gaseous Ta(NEt2)3⁻, doublet, anion of: tris(diethylamido)tantalum; ωB97X-D3(BJ) (remark: more diffuse functions might bind the anion more; the ion is at best metastable); distance from the Ta centre to the nearest ligand N atom 2.023 angstrom; longest Ta(center)–N(ligand) distance 2.049 angstrom; smallest nitrogen–tantalum–nitrogen angle 106 degrees; largest N–Ta–N bond angle 127 degrees
gaseous Ta((CH3)3CN)(N(CH3)2)3; PBE0-D3(BJ); shortest Ta-N distance from centre to ligand 1.770 angstrom; longest Ta-N bond length from the central atom to a ligand 1.994 angstrom; IAO atomic charge at the Ta centre 1.39 e; Bader charge on the central Ta 2.56 e